compound; symmetry; case; functional; remark; result
diamond cubic Si; Fd-3m; Sn on Si's site next to interstitial Cu, charge +1, atom: Si with 3 Si at 2.34 to 2.37 Å, 1 Cu at 2.47 Å and 1 Sn at 2.59 Å, 2.5 Å from the defect; HSE06 ΔSCF on r2SCAN geometries; "such values missed their lab check; one k-point can split like atoms by about 0.3 eV; the frozen core may make Si's shifts 10 to 20% too large"; Si 2p XPS chemical shift relative to the defect-free host 0.37 eV
gaseous AlH2(NMe3); -; name: dihydrido(trimethylamine)aluminium; B2GP-PLYP-D3(BJ)//ωB97X-D3(BJ); not checked against measurements; "VIE 6.08 eV; adiabatic IE 5.14 eV; adiabatic electron affinity (EA_a) 0.11 eV; vertical detachment energy (VDE) of the anion 0.51 eV"
free-standing monolayer 2H-WSe2; -; -; G₀W₀@r2SCAN; -; calculated band gap 2.35 eV
[Zn(HPO4)(H2O)5](aq); -; "octahedral, singlet, ligand bound by 1 phosphoryl O, protonated at phosphoryl O; ligand, in any protonation state: phosphate"; ωB97M-V/SMD//B3LYP-D4 with no outer waters; -; "Wiberg bond order from Zn to the ligand's phosphoryl O 0.16; minimum zinc–water Wiberg bond index 0.10; largest Wiberg index between zinc and any aqua ligand 0.11"
pseudomorphic Zn overlayer on bare TiN(111)-Ti; -; 3 monolayers; r2SCAN+rVV10; the slab's magnetism may be an artefact; "WF 4.46 eV; minimum first-layer–substrate Ti distance 2.76 Å; first-layer Bader charge per atom -0.46 e; magnitude of the Hirshfeld spin moment per top-layer atom 0.00 μB"
Pca2₁ ZrO2 with 6.25% Y on cation sites, compensated by vacancies on 1.56% of O sites; -; clamped to the polar phase's (001) plane at +2% biaxial strain, in its own lowest orientation, one quasi-random Zr30Y2O63 cell; r2SCAN+rVV10; not checked against measurements; "smallest pseudocubic lattice constant 5.018 Å; intermediate edge length of the pseudocubic cell 5.178 Å; long-axis lattice parameter of the pseudocubic cell 5.386 Å"
hydrogen interstitial in melt-quenched amorphous InGaZnO4 (3 K/ps); -; charge -1, with H bonded to In at 1.90 Å, Zn at 1.92 Å, and 2.67 Å from the nearest O; r2SCAN meta-GGA; "a learned potential made the glass; this method's wavenumbers just missed their lab check"; "highest-frequency H vibrational mode (harmonic) 1246 cm^-1; Bader net charge on hydrogen -0.46 e"
α-cristobalite SiO2(101) slab terminated with OCH3 at 4.9 groups/nm²; -; "reaction BuSH → SBu* + H* (by S-H scission, opening one of the surface's Si-O bonds; BuSH = butanethiol), 1.63 nm² cell"; HSE06-D3(BJ)//r2SCAN+rVV10; not checked against measurements; reaction energy from the separated reactants to the adsorbed products, with the surface annealed 1.04 eV
non-crystalline In–Ga–Zn oxide with [In]:[Ga]:[Zn] = 1:1:2; -; "O atom (bonded to 2 In, 1 Ga and 1 Zn; 3.14 Å from the defect) at an O vacancy holding one H (charge +1; as H on metal; the missing O was bonded to 1 In, 1 Ga and 2 Zn; nearest metals Zn at 1.6 Å, In at 2.0 Å, Ga at 2.5 Å, Zn at 3.1 Å and Zn at 3.3 Å)"; r2SCAN meta-GGA; "not checked against measurements; a learned potential made the glass; includes a lasting rearrangement of the glass; without the cell's charged background, about 0.2 eV higher per unit of positive charge; with the core hole its sign may differ"; "initial-state chemical shift of the O 1s binding energy from its mean in the defect-free film -0.34 eV; initial-state O 1s core-level shift (CLS) from the same atom's binding energy in the pristine structure 0.26 eV"
gas-phase reaction Se(NEtMe)2 + H2O → Se(NEtMe)(OH) + HNEtMe; -; -; PBE0-D3(BJ); not checked against measurements; "ΔH(298 K) of reaction 23.3 kJ/mol; entropy of reaction at 298 K and 1 bar 35 J/(mol K)"
gaseous TiO; -; name: titanium monoxide; ωB97M-V//ωB97X-D3(BJ); -; "positive-ion energy change on relaxing from the neutral's geometry -0.05 eV; energy of the optimised anion relative to the vertically formed anion -0.03 eV"
the reaction CH3C(C)OH* → CH3C(C)O* + H* on Ru(0001); -; -; RPBE//rev-vdW-DF2; -; activation energy from the adsorbed reactant 0.57 eV
polar orthorhombic (Pca21) ZrO2 with Sc on 6.25% of the cation sites and compensating vacancies on 1.56% of the O sites; -; clamped to the polar phase's (001) plane at -3% biaxial strain, in its own lowest orientation, one quasi-random Zr30Sc2O63 cell; DFT (PBEsol); not checked against measurements; "smallest pseudocubic lattice constant 4.898 Å; intermediate edge length of the pseudocubic cell 5.089 Å; long-axis lattice parameter of the pseudocubic cell 5.310 Å"
bare TiN(100); -; reaction phenol → OPh* + H* (by O-H scission, with the H going to the surface's N), 1.16 nm² cell, gas at 10 Pa; transition-state theory on r2SCAN+rVV10; this method missed its lab check on sticking probabilities; "activation energy for reaction out of the adsorbed state from the Arrhenius equation at 250 °C 0.02 eV; lg(A/s⁻¹) for the forward reaction of the adsorbed reactant, T = 250 °C 12.6; common logarithm of the forward reaction rate coefficient (per second, from the adsorbed state) at 250 °C 12.4; log10 of the rate constant of the reverse reaction in s⁻¹ at 250 °C 9.5; base-10 logarithm of the per-site forward rate in s⁻¹ at 250 °C, assuming no reverse reaction 4.4"
SiBr2(ads) on Mo(110); -; -; detailed balance with unit sticking on r2SCAN+rVV10//rev-vdW-DF2; "the same calculation in rev-vdW-DF2 missed its lab check on binding energies; some starts fell apart, so it may be short-lived"; "log10(kd/s⁻¹) for desorption at 200 °C -22.2; log10(kd/s⁻¹) for desorption at 300 °C -15.5; log10(kd/s⁻¹) for desorption at 400 °C -10.8"
zinc oxide (ZnO); -; missing O atom, net spin 1 μB at charge +1 and 0 μB at charge 0; DD-r2SCAN + one-dimensional multiphonon theory with HSE06 coupling; "one charge is never the lowest (negative U); other routes probably dominate; such values missed their lab check badly, and real capture can be far faster"; hole capture cross section by direct multiphonon emission at 300 K for the defect in charge state 0 1.2e-20 cm²
EtSH adsorbed on Co(0001), with a full layer of H in fcc hollows; -; coverage 1.19 per nm², intact; r2SCAN+rVV10; -; minimum nonbonded H(ads)···Co(surf) distance 2.87 Å
SiCl2 surface species on NiSi(010) with Ni and Si in the outermost layer (axis lengths b < a < c); -; -; detailed balance with unit sticking on rev-vdW-DF2; this method missed its lab check on binding energies; "log10(kd/s⁻¹) for desorption at 200 °C -10.0; log10(kd/s⁻¹) for desorption at 300 °C -5.3; log10(kd/s⁻¹) for desorption at 400 °C -2.0"
pair of neutral Ga and Ru atoms in vacuum; -; lowest electronic state found, classical scattering by the repulsive part of the potential, by centre-of-mass energy; scalar-relativistic CCSD(T); "not checked against measurements; less sure, as one determinant describes the pair poorly"; momentum-transfer cross section at 100 eV 4.23 Å²
Ta2O5 in the amorphous state; -; reaction Ta-O + NH3 → Ta-NH2 + H-O of one molecule with one Ta-O bond, at one 2.04 Å bond picked for a low transition state, with the attacked Ta bonded to 6 O, and the leaving O to 2 Ta at an angle of 110° to the bond; transition-state theory on r2SCAN+rVV10; "not checked against measurements; a learned potential made the glass; other bonds change too; the search is unsure in glasses with a metal; includes the molecule's move from another atom, where it may react more easily; the attacked bond doesn't fully break; no tunnelling or back reaction"; "common logarithm of the rate constant in s⁻¹ at T = 400 °C, given a molecule neighboring the bond 8.8; common logarithm of the rate constant in s⁻¹ at T = 900 °C, given a molecule neighboring the bond 10.8"
beta-Si3N4; P6_3/m; H at an interstitial site adjacent to a B substitutional on Si, net spin 0 μB at charge 0 and 1 μB at charge -1, in a metastable form at charge 0; DD-r2SCAN; one charge is never the lowest (negative U); "generalised configuration coordinate offset ΔQ between the 0 and -1 charge states 1.92 amu^½ Å; largest single-atom relaxation between charge states 0 and -1 1.16 Å"
non-crystalline In–Ga–Zn oxide with [In]:[Ga]:[Zn] = 4:1:1; -; "Zn atom (bonded to 4 O; 3.74 Å from the defect) at an O vacancy (charge 0; the missing O was bonded to 2 In, 1 Ga and 1 Zn; nearest metals Ga at 1.3 Å, In at 2.0 Å, In at 2.4 Å, Zn at 2.5 Å and In at 3.5 Å)"; HSE06 on r2SCAN geometries; "such values missed their lab check; a learned potential made the glass"; C_Q(⁶⁷Zn) 28.7 MHz
amorphous HfO2 with 6.7 OH/nm²; -; inhibitor layer of benzenethiol (bound by PhSH + OH* → C6H5S* + H2O), 1.19 nm² cell; ωB97M-V//r2SCAN+rVV10; "r2SCAN+rVV10 missed its lab check on layers' densities and losses; one patch of a glass that a learned potential made; the full layer is unfavourable at 200 °C and 100 Pa"; "differential adsorption reaction energy per molecule, 3.3 → 4.2 molecules/nm² (negative = exothermic) 0.39 eV; differential adsorption reaction energy per molecule, 4.2 → 5 molecules/nm² (negative = exothermic) 1.34 eV"
Rh(CH3NC(CH3)NCH2)(CO)2 adsorbed on Rh(111) precovered with 23.5 B per nm²; -; 1.57 nm² cell; rev-vdW-DF2; "this method missed its lab check on clean surfaces; the surface itself rearranges; the layer rearranges into a lower form than its reference; an adsorbed state may be short-lived; the search may have missed a lower arrangement of the layer"; ΔEf (vs. Rh(s), CH4(g), NH3(g), H2O(g), H2(g)) 5.84 eV
intermediate in the gas-phase ligand-exchange reaction Ir(CH2CHCH2)(CO)3 + Si2H6 → IrH(CO)3 + CH2CHCH2SiH2SiH3; -; singlet, whose only reacting bonds are the old Ir-C and the new Ir-H; PW6B95-D3(BJ)//ωB97X-D3(BJ); not checked against measurements; ΔH(298 K) relative to separated reactants -36.8 kJ/mol
wurtzite AlN with Zn on 8.33% of the cation sites and Hf on 8.33% of the cation sites; -; (0001) film at 0% biaxial strain, one quasi-random Al40Zn4Hf4N48 cell; r2SCAN+rVV10; -; "mean Born effective charge of nitrogen at right angles to the c axis -2.59 e; mean transverse (Born) effective charge Z*T of N for displacement and polarization along c -2.79 e"
zinc-blende SiGe; F-43m; Na migration by the interstitial mechanism, an ordered alloy, path: the lowest for long-range travel, charge +1; r2SCAN meta-GGA; not checked against measurements; "migration barrier at a hydrostatic volumetric strain of -1.5% 1.136 eV; migration barrier at a hydrostatic volumetric strain of +1.5% 1.072 eV; lowest migration barrier over all orientations under -2% biaxial strain in the (001) plane 1.154 eV; lowest migration barrier over all orientations under +2% biaxial strain in the (001) plane 1.044 eV; diffusion barrier for the most favourable orientation under uniaxial [110] loading, strain -1% 1.081 eV; diffusion barrier for the most favourable orientation under uniaxial [110] loading, strain +1% 1.057 eV"
tetragonal intermetallic Ta3Be2; P4/mbm; r2SCAN structure; PBEsol + Boltzmann transport with a constant mean free path; not checked against measurements; "relative resistivity change in a transverse magnetic field (orbital effect, averaged over three axes, B times mean free path of 100 T nm) 1.4 %; relative resistivity change in a transverse magnetic field (orbital effect, averaged over three axes, B times mean free path of 1000 T nm) 34 %; relative resistivity change from orbital motion in a longitudinal magnetic field, averaged over three axes at Bℓ = 100 T nm 0.43 %; relative resistivity change from orbital motion in a longitudinal magnetic field, averaged over three axes at Bℓ = 1000 T nm 8.6 %"
interstitial oxygen near the interface between amorphous Al2O3 and the underlying amorphous InGaZn4O7; -; 2.5 Å into the amorphous InGaZn4O7 from interface 2, bonded to 3 In at charge 0, bonded to 3 In at charge -2, Fermi level at the VBM of amorphous InGaZn4O7, against O2 molecules; HSE06 hybrid DFT; "one site in one model; includes a wider rearrangement of the stack; not converged with the cell's size; not checked against measurements"; defect formation energy in charge state -2 4.61 eV
orthorhombic molybdenum nitride (MoN); Pnma; Si substitutional on N, rich limits set by the pure elements or spontaneous vacancies, ignoring other compounds; PBEsol on r2SCAN geometries; "not checked against measurements; the perfect host can distort, which makes this less sure"; "solution energy of Si under Mo-rich conditions, relative to bulk Si 2.98 eV; solution energy of Si under N-rich conditions, relative to bulk Si 4.05 eV"
Si22C22O33H66 model of organosilicate glass (SiCOH) with a methyl-to-silicon ratio of 1; -; reaction Si-CH3 + NH3 → Si-NH2 + CH4 of one molecule with one Si-CH3 bond, at one 1.84 Å bond picked as typical, with the attacked Si bonded to 3 O and 1 C, and the leaving C to 3 H and 1 Si at angles of 109°, 111° and 113° to the bond; rev-vdW-DF2 on r2SCAN+rVV10 geometries; "barely checked against measurements; the glass is a bond-switching model; probably about 0.2 eV too low, to judge by coupled cluster on molecules"; transition state energy ETS (referenced to the free gas and pristine glass) 2.25 eV
amorphous Al2O3 with 7.2 OH/nm²; -; reaction OH* + BuPO3H2 → O2P(OH)Bu* + H2O (BuPO3H2 = butylphosphonic acid), 1.11 nm² cell; r2SCAN+rVV10; "one patch of a glass that a learned potential made; other bonds change too; the path is probably at a poor site; the slab has a lower form"; length of the new Al-O bond in the product 1.88 Å